DFT results

Task: estimate the SCAN+rVV10 result for cubic AgZnSn (F-43m).
Answer: heat of formation 0.09 eV atom⁻¹

Task: estimate the r2SCAN result for orthorhombic HgZn2Te3 (C2221).
Answer: heat of formation -0.44 eV atom⁻¹

Q: What does MACE-MPA-0 (machine-learned potential) give for MgZnTe2 (R3m)?
A: The heat of formation is -0.69 eV atom⁻¹.

Task: estimate the rev-vdW-DF2 result for VGe2 (I4/mmm).
Answer: heat of formation -0.13 eV atom⁻¹